Calculated properties

We ran HSE06 ΔSCF on r2SCAN+rVV10 geometries on an N atom (in CH4Cl2HfN; bonded to H, C and Hf; accepting an H bond from O) of the adsorbed product of the step O-HfCl3* + MeNH2 → O-HfCl2(NHMe)* + HCl (earlier: HfCl4 binds at O-H and loses Cl as HCl) on α-cristobalite SiO2(101) with 4.9 single silanols per nm² (coverage 0.61 per nm²) (remark: not checked against measurements; the product may have lower forms) and found that its core-level N 1s binding-energy shift (relative to N bonded to 2 H and C in gaseous MeNH2) is -1.29 eV.
We ran HSE06 ΔSCF on r2SCAN geometries on Ti on Si's site next to interstitial H in β-Si3N4 (space group P63/m) (charge +1, atom: N with 1 H at 1.07 Å, 2 Si at 1.78 to 1.79 Å and 1 Ti at 2.00 Å, 1.1 Å from the defect) (remark: such values missed their lab check) and found that its core-level N 1s binding-energy shift (relative to the same site in the perfect crystal) is 1.66 eV and its core-level N 1s binding-energy shift (relative to the mean over N's sites in the perfect crystal) is 1.36 eV.